DFT results

Compound	Symmetry	Case	Theory	Remark	Result
Cd4Te3Se	P-43m	Bi_Se	r²SCAN+rVV10, against HSE06's band edges	-	acceptor level position above Ev 0.75 eV; energy separation between the deepest defect level and the nearest band edge 0.69 eV
Ba4ZnSi3	Pmm2	-	DFT-r2SCAN	-	mean atomic volume 33.0 Å³/atom
ilmenite-type zinc metatitanate	-	Ag_i	r²SCAN, against HSE06's band edges	-	donor ionization energy 0.65 eV; energy separation between the deepest defect level and the nearest band edge 1.66 eV
Sc2AlHf2N3	P63/mmc	neutral Al vacancy	DFT-r2SCAN	-	vacancy-induced Δμ_tot 3.49 μ_B
Ag2HgSiTeSe3 (111)	Cm	-	r²SCAN+rVV10	-	surface energy σ 0.38 J/m^2
UNi8	I4/mmm	(301) surface, no spin	DFT-r2SCAN	-	surface energy σ 1.92 J/m^2
Al8SnGe7O28	P1	-	DFT-HSE06	-	calculated energy gap 5.28 eV
ZrMnPt6	P4/mmm	-	DFT-r2SCAN	-	maximum on-site magnetic moment 4.20 μ_B; magnetization 0.46 T; abs(P(EF)) 2 %; energy of the lowest non-ferromagnetic order relative to the ferromagnetic state 6 meV per magnetic atom
Ta4Os	I4/m	-	DFT-r2SCAN	-	mean atomic volume 17.1 Å³/atom
cubic triniobium tin	-	species: H2	DFT-r2SCAN	-	−ΔE_rxn for H2 uptake 1.14 eV per molecule; first-step H2 uptake by mass 0.25 %
Hf3O	R-3c	-	r²SCAN+rVV10	-	density ρ 13.49 g/cm³; formation energy with respect to competing phases -2 meV/atom; E_coh 7.23 eV atom⁻¹; Fermi-level density of states 0.25 per eV per atom
CuBe2GaS4	I-42m	-	r²SCAN+rVV10	-	density ρ 3.56 g/cm³; formation energy with respect to competing phases 25 meV/atom; E_coh 4.35 eV atom⁻¹
CaFe2O4-type BaHo2O4	-	-	DFT-HSE06	without spin-orbit coupling	min[E_CB2(k) − E_CB1(k)] for k near the CBM (HSE06, up to 5 eV) 0.47 eV
Ti5Al2C2N (01-12)	R-3m	-	DFT-r2SCAN	-	work function φ 3.97 eV
NdNiGa (201)	Pnma	spin-unpolarized	DFT-r2SCAN	-	work function φ 3.40 eV
lanthanum disilicide (11-22)	P6/mmm	-	DFT-r2SCAN	-	surface energy σ 0.75 J/m^2
RbSnTe2	I4/mcm	-	DFT-r2SCAN	-	density ρ 5.07 g/cm³; formation energy with respect to competing phases 37 meV/atom; E_coh 2.79 eV atom⁻¹; Fermi-level density of states 0.29 per eV per atom
LuY17Bi6O36	P1	-	r²SCANh	-	calculated energy gap 3.77 eV
CaMn2P2	I4/mmm	-	DFT-r2SCAN	-	mean atomic volume 18.3 Å³/atom
Na2Pb3S4	C2/m	(31-2) surface	r²SCAN+rVV10	-	CBM depth below vacuum (semi-local functional) 3.03 eV; depth of the valence band maximum below the vacuum level in semilocal DFT 4.64 eV
Ag2HgSnTeSe3	Cm	-	DFT-HSE06	-	calculated energy gap 0.28 eV
Ti2Ge	Pnma	-	DFT-r2SCAN	-	bulk modulus B 130 GPa
Zn2FeCr3O8 (01-15)	R-3m	-	DFT-r2SCAN	may be polar	surface energy σ 1.65 J/m^2
dicyanogen	Pbca	-	r²SCAN+rVV10	-	electron density-of-states effective mass 2.36 m₀; DOS effective mass md* for holes 4.17 m₀; minimum CB to CB+1 separation ΔE_min around the CBM 0.11 eV; effective electron mass mn* in the direction of lowest mass 1.55 m₀; heaviest principal electron mass 3.63 m₀; energy separation between the CBM and the opposite-spin conduction band edge 0.00 eV
Ba4CaTi5O15	P4/mmm	-	r²SCAN+U	-	mean atomic volume 12.5 Å³/atom
ThAl12	I4/mmm	-	DFT-r2SCAN	-	E_ads(O) from r2SCAN -2.05 eV
MoPt2-type VNi2	-	face: (0 1 0)	DFT-r2SCAN	55% if the elements aren't told apart	fractional area of the dominant set of symmetry-equivalent faces on the Wulff polyhedron 34 %
SrMg12	I4/mmm	-	DFT-r2SCAN	-	minimum anti-site pair energy 2.04 eV
ZrGaGe	Cmcm	-	DFT-r2SCAN	-	mean atomic volume 18.2 Å³/atom
Fe13Co3	P4/mmm	-	DFT-r2SCAN	-	mean atomic volume 11.5 Å³/atom
Cu2HgSiS4	Pmn21	Co_Cu	r²SCAN, against HSE06's band edges	-	donor ionization energy 0.51 eV; energy separation between the deepest defect level and the nearest band edge 0.51 eV; defect PL peak position 0.90 eV; defect capture barrier Eb (classical) 0.94 eV
tantalum tetratelluride	P4/mcc	-	r²SCAN+rVV10	-	elongation of the equilibrium crystal shape 1.44; Wulff shape flatness 1; fractional area of the dominant set of symmetry-equivalent faces on the Wulff polyhedron 45 %; surface energy weighted by Wulff facet area fractions 0.294 J/m^2; nanoparticle formation energy (size 5 nm) -0.209 eV atom⁻¹; Wulff crystal sphericity 0.92